Computed values

With DFT (PBEsol), we obtain for the (010) surface of YTaO4 (P21/c) (9.9 Å film) a specific surface energy of 1.05 J m⁻². Measurements on SiC (hexagonal, P63mc) find a mean surface energy of 3 J/m². Calculations on the (100) surface of silicon carbide (SiC) (No. 40) (8.6 Å film) with PET-OMat-S (machine-learned potential) yield a specific surface energy of 0.19 J m⁻². Experimentally, SiO2 (quartz, P3121) has a mean surface energy of 0.78 J/m² (powder). Calculations on the (0001) surface of alpha-quartz SiO2 (P3221) (9.2 Å film) with r2SCAN meta-GGA (remark: doubtful: it includes the strain energy of another functional's geometry) yield a specific surface energy of 2.50 J m⁻². With RPBE, we obtain for the (110) surface of Hf2PtCu (No. 123) (7.0 Å film) (remark: doubtful: it includes the strain energy of another functional's geometry) a specific surface energy of 1.48 J m⁻². With DFT (PBEsol), we obtain for the (010) surface of Ga3PAsSb (No. 44) (4.1 Å film) a specific surface energy of 0.54 J m⁻². With DFT (PBEsol), we obtain for the (110) surface of Ta2RuCo (No. 123) (4.3 Å film) a specific surface energy of 2.37 J m⁻². Calculations on the (110) surface of rocksalt zirconium nitride (11.4 Å film) with WC (remark: doubtful: it includes the strain energy of another functional's geometry) yield a specific surface energy of 2.85 J m⁻². Calculations on the (110) surface of Nb5CN4 (No. 87) (4.9 Å film) with r2SCAN meta-GGA (remark: doubtful: it includes the strain energy of another functional's geometry) yield a specific surface energy of 1.87 J m⁻². Calculations on the (001) surface of MgCuAl2 (No. 63) (10.6 Å film) with DFT (PBEsol) yield a specific surface energy of 1.58 J m⁻². With r²SCAN+SOC, we obtain for the (0001) surface of ScSn3 (P63/mmc) (11.3 Å film) (remark: doubtful: it includes the strain energy of another functional's geometry) a specific surface energy of 0.40 J m⁻². Calculations on the (010) surface of SnGeO4 (No. 65) (13.1 Å film) with SevenNet-0 (machine-learned potential) yield a specific surface energy of 0.92 J m⁻². Calculations on the (001) surface of CoAl2 (No. 139) (16.6 Å film) with WC (remark: doubtful: it includes the strain energy of another functional's geometry) yield a specific surface energy of 1.78 J m⁻². With DFT (PBEsol), we obtain for the (10-10) surface of NaSrAs (P-62m) (6.7 Å film) a specific surface energy of 0.74 J m⁻². With MEAM (force field), we obtain for the (100) surface of PtNi2 (Immm) (5.3 Å film) a specific surface energy of 2.15 J m⁻². With DFT (PBEsol), we obtain for the (11-20) surface of Sn2GeSeTe2 (No. 156) (4.3 Å film) a specific surface energy of 0.27 J m⁻². With PBEsol+D3, we obtain for the (100) surface of CdHgTe2 (No. 31) (9.2 Å film) a specific surface energy of 0.36 J m⁻². Calculations on the (111) surface of Tl2WCl6 (Fm-3m) (5.8 Å film) with PET-OMAD-S (machine-learned potential) yield a specific surface energy of 0.06 J m⁻². Calculations on the (11-20) surface of SrCaCu2Sb2 (No. 164) (4.5 Å film) with DFT (PBE) yield a specific surface energy of 0.73 J m⁻². Calculations on the (001) surface of MnP-type nickel monosilicide (No. 62) (11.0 Å film) with DFT (PBEsol) yield a specific surface energy of 2.13 J m⁻². With PET-MAD-S 1.6 (machine-learned potential), we obtain for the (010) surface of HfTaNbC3 (No. 44) (4.5 Å film) a specific surface energy of 1.89 J m⁻². With DFT (PBEsol), we obtain for the (11-20) surface of YLuO3 (No. 194) (5.5 Å film) a specific surface energy of 1.40 J m⁻². With DFT (PBE), we obtain for the (010) surface of Si2CGe (Cm) (3.5 Å film) (remark: doubtful: it includes the strain energy of another functional's geometry) a specific surface energy of 0.55 J m⁻². Calculations on the (10-10) surface of NiAs-type titanium monosulfide (11.0 Å film) with DFT-LDA yield a specific surface energy of 1.47 J m⁻². With r²SCAN+rVV10, we obtain for the (001) surface of bismuth oxide (Bi2O3) (No. 114) (5.5 Å film) (remark: doubtful: it includes the strain energy of another functional's geometry) a specific surface energy of 0.73 J m⁻².